## fluorine substituting for oxygen in amorphous InGaZnO4, at an O site originally bonded to Ga at 1.81 Å, Zn at 2.00 Å, In at 2.10 Å
HSE06 (relaxed in HSE06) results
remark: a learned potential made the glass; not checked against measurements; one site in one model
reaction energy Er for occupying the vacant O site from ½F2 (charge state going from 0 to +1, electron chemical potential at the CBM, negative if downhill): -4.14 eV
reaction energy Er for occupying the vacant O site from ½F2 (charge state going from +2 to +1, electron chemical potential at the CBM, negative if downhill): -4.23 eV